{"compound": "(0 1 0)-oriented HgSbTeI surface", "space_group": "Cm, monoclinic", "system": "10.6 Å film", "method": "rVV10", "remark": "doubtful: it includes the strain energy of another functional's geometry", "surface energy [J m⁻²]": 0.47}
{"compound": "BaSn2O3", "space_group": "Imma", "method": "optPBE-vdW", "formation energy from the elements [eV/atom]": -2.01}
{"compound": "Ti5Pt3Ni2Ge5", "space_group": "C2", "system": "neutral Ti vacancy (site 2 of 3), 30-atom cell, from the pure elements", "method": "DFT-PBEsol", "formation enthalpy [eV]": 4.13}
{"compound": "ZrSnTeS₃", "system": "phosphorus replacing sulfur (P_S) (site 1 of 3) in a sheet, 1 in 18", "method": "hybrid DFT (HSE06)", "remark": "doubtful: it includes the strain energy of another functional's geometry", "substitutional energy [eV]": 1.99}